With PBE, we obtain for rhombohedral perovskite lanthanum gallium oxide a mean electronic dielectric constant ε∞ of 4.976.
With LDA, we obtain for Ga-site Ge in ordered Ga0.5Al0.5N in P3m1, no. 156 (1 in 9) a calculated largest energy gap near the Fermi level of 2.860 eV and a calculated HOMO-LUMO gap of 0.000 eV.
Calculations on intermetallic MgAl2 in Cmcm, no. 63 with PET-MAD-S 1.6 (machine-learned potential) yield a volume per atom of 17.8 Å³/atom.
Calculations on a neutral Hf monovacancy (site 2 of 3) in hafnium tungsten aluminum carbide (Hf3WAl2C2) in P3m1, no. 156 (32-atom cell, from the pure elements) with LDA (remark: doubtful: it includes the strain energy of another functional's geometry) yield an energy of formation of 6.18 eV.
With mBJ, we obtain for a neutral Ge vacancy in Ge3N4 in I-43d (28-atom cell) a calculated HOMO-LUMO gap of 1.897 eV.
With PBEsol, we obtain for Si-site In in MgZnSiO4 in Imma, no. 74 (1 in 8) (remark: doubtful) a total magnetization of the cell of 0.156 μ_B and a largest atomic spin magnetic moment of 0.007 μ_B.
With optB88-vdW, we obtain for a neutral Ge vacancy (site 3 of 3) in SiGe3 in P-6m2 (32-atom cell) a calculated HOMO-LUMO gap of 0.000 eV.
Calculations on intermetallic CoPt2Ni in Pmmm, no. 47 with PBE yield a volume per atom of 13.4 Å³/atom.
With PBEsol, we obtain for Al3GaP3As in Amm2, no. 38 an energy of mixing ΔE_mix (reference states: Ga4P3As and Al4P3As, both in space group Amm2) of -1.406 meV/atom.
With PBE, we obtain for YZnPO in R-3m, no. 166 (remark: doubtful: it includes the strain energy of another functional's geometry) an enthalpy of formation of -1.91 eV atom⁻¹.
Calculations on the TaNbCN (11-20) surface in R3m, no. 160 (4.7 Å film) with PBEsol yield a mean nearest-neighbour distance of 2.129 Å, a slab thickness between the outermost nuclei of 3.175 Å and a minimum atomic pair distance r_min of 2.065 Å.
Calculations on N substituting for O (site 3 of 3) in Mg4ZnO5 in R-3m (1 in 20) with PBE+D3 yield a total magnetization of the cell of 1 μ_B and a largest atomic spin magnetic moment of 0.554 μ_B.